Calculated properties

VMo3N4 [P-6m2, #187], neutral interstitial H, 32-atom cell, from the pure elements by PET-OMat-S (machine-learned potential) → defect formation energy 1.24 eV